Computed values

## trigonal Ir1 Mn1 O6 Sr1 (P312), (0001)-oriented surface, terminated by a half layer of Sr, with 3 O beneath
r2SCAN+U results
surface energy per unit area: 0.98 J/m2

## Mg4Ag2In5 (P2/m), (100) surface, ending in In over In and In and, on the other side, ending in Mg over Mg and In
DFT (r2SCAN) results
average surface energy of the two slab faces: 0.58 J/m2
mean direction-averaged surface stress (tensile positive): 1.0 N/m